Calculated properties

germanium monosulfide (space group P6_3mc, no. 186), freestanding sheet, 1L nanosheet | rev-vdW-DF2 | cleavage energy: 0.33 J m-2
GaBNP (space group C2/m, no. 12), freestanding sheet, 1L nanosheet | HSE06+D3 | cleavage energy: 0.33 J m-2
GeAsSe (space group C2/m), sheet, 3 layers | rVV10 | cleavage energy: 0.46 J m-2
WMoSSe3 (space group Pmc21), sheet, 3 layers | HSE06+D3 | cleavage energy: 0.39 J m-2
VSe2H (space group R3m), sheet, 2 layers | vdW-DF3-opt1 | cleavage energy: 0.34 J m-2
LaH2Cl (space group R-3m, no. 166), freestanding sheet, 3 monolayers | r2SCAN+D3(BJ) (remark: doubtful: the cell may not be fully relaxed) | cleavage energy: 0.23 J m-2
Pt2S3Se (space group C2/m), sheet, 2 layers | r2SCAN+D3(BJ) | cleavage energy: 0.38 J m-2
VSn2PtS8 (space group Cm, no. 8), freestanding sheet, 1L nanosheet | rVV10 | cleavage energy: 0.37 J m-2
HfTaS3Se (space group Pm, no. 6), freestanding sheet, 3 monolayers | r2SCAN+D3(BJ) | cleavage energy: 0.44 J m-2
1T-TiSSe (space group P3m1), sheet, 2 layers | r2SCAN+D3(BJ) | cleavage energy: 0.43 J m-2
Zn2In2S5 (space group R3m, no. 160), freestanding sheet, 2 monolayers | PBEsol+D3(BJ) | cleavage energy: 1.12 J m-2
AlSCl (space group P3m1), sheet, 2 layers | PET-MAD-S 1.6+D3(BJ) (machine-learned potential) | cleavage energy: 0.37 J m-2